With r2SCAN, we obtain for the Sr-H pair (Sr(Hf)–H(i)) in monoclinic hafnium dioxide (net spin 0 μB at charge +1 and 1 μB at charge 0) (remark: one charge is never the lowest (negative U)) a configuration coordinate displacement ΔQ for the +1/0 transition of 5.43 amu^½ Å and a largest atomic displacement between the +1 and 0 charge states of 0.54 Å.
Calculations on acetylacetone (enol) adsorbed on bare Mo(110) slab (1.12 nm² cell) with RPBE//r2SCAN+rVV10 (remark: not checked against measurements) yield a molecular ΔE_ads (negative for binding) of -0.61 eV.
With HSE06, we obtain for O vacancy with 2 added H atoms near the amorphous SiO2/amorphous InGaZnO4 interface (1.6 Å into the amorphous SiO2 from interface 1) (remark: one site in one model) an integrated spin density in charge state +1 of 1 μB and a largest local magnetic moment by Hirshfeld analysis, on O, charge state +1 of 0.52 μB.
With r2SCAN+rVV10//rev-vdW-DF2, we obtain for the reaction RhCp(CO)2* → Rh(cyclo[CCHCHCHCH])(CO)2* + H* on Rh(111) precovered with 1.9 (Cp) per nm² (1.57 nm² cell) (remark: the same calculation in rev-vdW-DF2 missed its lab check on clean surfaces' barriers; the slab's lower magnetic state isn't used) an ETS − EIS, with the adsorbed reactant as initial state of 0.67 eV, an Ea,app (from the gas-phase reactant) of -2.99 eV and a ΔΔE_TS (covered − clean, each vs. gas phase) of 0.22 eV.